DFT results

Compound	Space group	Case	Functional	Remark	Result
Pt3Hg3ZnSn	Pmm2	-	DFT (LDA)	-	formation enthalpy -0.07 eV/atom
wurtzite zinc sulfide	#186	wurtzite-type initial configuration	optB88-vdW	doubtful: it includes the strain energy of another functional's geometry	energy relative to the P63mc (form 1) phase 5.54 meV atom⁻¹